Simulation summary

| Compound | Space group | Functional | Remark | ΔE<sub>f</sub> [eV per atom] |
|---|---|---|---|---|
| Au5 Ca1 Mg1 | I-4m2 | r2SCAN meta-GGA | - | -0.57 |
| Ge1 Ni5 | Cmmm | HSE06 hybrid DFT | doubtful: it includes the strain energy of another functional's geometry | -0.19 |
| Li2TlAsS4 | I-42m | TM | doubtful: it includes the strain energy of another functional's geometry | -0.71 |
| InAl4P2As3 | Imm2 | HSE06 hybrid DFT | - | -0.59 |